Calculated properties

compound; case; theory; remark; quadrupole coupling C_Q of ⁶⁷Zn [MHz]
am-InGaZnO4; "Zn atom (bonded to 4 O; 2.56 Å from the defect) at an O vacancy holding two H (charge 0; as two H on metals; the missing O was bonded to 3 In and 1 Zn; nearest metals In at 1.8 Å, Zn at 2.0 Å, In at 2.2 Å, In at 2.6 Å and Ga at 3.5 Å)"; HSE06 on r2SCAN geometries; "such values missed their lab check; a learned potential made the glass; includes a lasting rearrangement of the glass"; 41.6